First-principles data

At the B2GP-PLYP-D3(BJ)//ωB97X-D3(BJ) level, electron-impact ion-pair formation from gas-phase TeOBr<sub>2</sub> giving TeBr<sub>2</sub>⁺ and O⁻ (remark: not checked against measurements) shows a thermochemical threshold energy at 0 K of 10.70 eV. According to DFT (LDA), cubic zinc-blende AlN with 25% of the cations substituted by Sc (cell and ions relaxed to zero stress, single Al<sub>36</sub>Sc<sub>12</sub>N<sub>48</sub> SQS cell) (remark: not checked against measurements) has an energy relative to the wurtzite phase of 96.5 meV per formula unit. According to rev-vdW-DF2, HI* + * → H* + I* on N/Ti-terminated TiN(100), with * a surface site (remark: this method missed its lab check; the saddle is mainly another motion than the bond's breaking) has an activation barrier from the adsorbed reactant of 0.03 eV and an energy of the transition state relative to the gas-phase reactant of -0.34 eV. According to rev-vdW-DF2, the surface dissociation step CH<sub>3</sub>NH* + * → CH<sub>3</sub>N* + H* on Al/Co-terminated CoAl(110) (remark: this method missed its lab check) has an activation barrier from the adsorbed reactant of 0.42 eV.